1. ordered Hf0.5Zr0.5Au2 (space group P4/mmm, No. 123): r²SCAN magnitude of CQ(Zr) 1.14 MHz, highest-frequency Zr NQR line 0.342 MHz
2. Pd2AuGa (space group P4/mmm): r²SCAN principal EFG component Vzz at the Au site -17.4 ×10²¹ V/m², EFG asymmetry (Au) 0.00